At the r2SCAN meta-GGA level, the (10-10) surface of Sc3ZnN (space group R-3c, no. 167) (7.1 Å film) shows a work function φ of 3.13 eV. At the r2SCAN meta-GGA level, the (110) surface of RhCu4Al5 (space group P4/m) (18.6 Å film) shows a work function φ of 4.24 eV.